With r2SCAN+U, we obtain for RbVO(PO4) (space group P212121) a bulk over shear modulus of 2.05, a longitudinal sound speed of 4.37 km/s, a transverse sound speed of 2.38 km/s, a mean sound speed of 2.65 km/s, a Debye temperature of 315 K and a minimum lattice thermal conductivity of 0.81 W/(m K).

Calculations on ZnInGaTeSe3 (space group P1) with r2SCAN+rVV10 yield a bulk over shear modulus of 1.83, a longitudinal sound speed of 3.56 km/s, a transverse sound speed of 2.00 km/s, a mean sound speed of 2.23 km/s, a Debye temperature of 221 K and a minimum lattice thermal conductivity of 0.47 W/(m K).